Simulation summary

- Cr3Si-type V3As: r2SCAN with the coupling to phonons electronic specific heat coefficient γ calculated with r2SCAN 5.31 mJ/(mol K²)
- La2ZrS5 [Pnma, orthorhombic]: HSE06 calculated minimum direct band gap 1.87 eV
- ZrNbSi [I4/mmm, tetragonal]: PBEsol enthalpy of formation -0.81 eV/atom
- ZnBeTe2 [I-42d], temperature: 300: Boltzmann equation in PET-MAD, on a structure that the potential relaxed and DFT didn't off-diagonal share of the lattice thermal conductivity at room temperature in an MLIP-based BTE calculation 0.77 %, relative weight of the four-phonon channel in the scattering of phonons that carry heat, from MLIP-based Boltzmann transport at room temperature 9.5 %, phonon mean free path at 50% cumulative lattice thermal conductivity at room temperature (BTE, machine-learning potential) 289.4 nm, κph(300 K) along a from Boltzmann transport with a machine-learned force field 17.95 W/m-K, κL along b at room temperature (BTE, MLIP) 17.95 W/m-K, c-axis lattice thermal conductivity at room temperature from the Boltzmann transport equation with a machine-learned potential 16.13 W/m-K
- Ca2Bi2Se5 [P-3m1, trigonal]: Boltzmann equation in r2SCAN+rVV10 ratio of coherence conductivity κc to total lattice thermal conductivity κL at room temperature (BTE with the r2SCAN functional) 6.50 %, anisotropy factor κ_lat(max)/κ_lat(min) at room temperature from the BTE with the r2SCAN meta-GGA 3.89, lattice thermal conductivity along the least conductive direction at room temperature (dispersion-corrected r2SCAN) 0.82 W/m-K, average frequency-normalised phonon broadening at room temperature from r2SCAN including dispersion interactions 1.9 %, average κL at room temperature (BTE, r2SCAN) 2.40 W/m-K
- GdGaO3 [Pnma, orthorhombic]: HSE06 (remark: with a line 94% as strong at 492 cm⁻¹) frequency of the highest-intensity Raman-active mode at the HSE06 level 243 cm^-1
- Dy2Pd2In [P4/mbm, tetragonal]: linear response in r2SCAN λ 0.39
- HgCd3O4 [Pmn21]: r2SCAN bulk modulus 94 GPa
- MgAl2Te4 [I-4, tetragonal]: DD-RSH-CAM with spin-orbit coupling calculated bandgap energy 3.08 eV
- Be2GeSiP4 [I-4, tetragonal]: DD-r2SCANH with spin-orbit coupling Eg^dir − Eg (DD-r2SCANH) 0.44 eV
- RuAl3 [P42/mnm, tetragonal]: DD-r2SCANH with spin-orbit coupling calculated bandgap energy 0.46 eV
- ilmenite-type TiSnO3 [R-3, rhombohedral]: AMSET without the carriers' screening of phonons (r2SCAN's bands fitted to HSE06's, with spin-orbit coupling) polar optical phonon (POP) fraction of intrinsic hole scattering at 900 K 95 %, ratio of the maximum p-type power factor along the best axis to the worst-axis power factor at the same carrier concentration (AMSET, 900 K) 2.4, peak thermoelectric power factor (PF) for holes along the most favorable axis calculated with AMSET at 900 K 3.8 μW/(cm K²), AMSET electrical conductivity at 900 K for a hole concentration of 10¹⁹ cm⁻³ 20 S/cm, hole mobility at p = 10¹⁹ cm⁻³ and 900 K (AMSET) 12 cm²/(V s)
- Na2CuO2 [Cmc21], double counting: fixed, bands: r2scan, kelvin: 600, wavelength: 633: r2SCAN+DMFT at 600 K with no U on the anions and a fixed double counting (remark: as a metal, which may be false) 633 nm optical reflectivity within DMFT 13 %
- Zr3GeN [Cmcm, orthorhombic]: r2SCAN minimum over directions of the phonon-limited resistivity ρ at room temperature (r2SCAN, with SOC correction if any) 19.95 μΩ·cm
- Mg3Hg2Se5 [I-4m2, tetragonal]: r2SCAN+rVV10, for one domain at 0 K unsigned longitudinal piezoelectric modulus d in the c direction 0.0 pC/N
- olivine-type Ca2SnS4: HSE06 calculated minimum direct band gap 3.52 eV, calculated Eg^SOC 3.50 eV, mass per unit volume 2.87 g cm⁻³, energy relative to competing phases -17 meV per atom [experiment: density = 2.9256 g/cm³ (orthorhombic, calculated from X-ray cell); Ca2SnS4 (orthorhombic): band gap = 2.32 eV]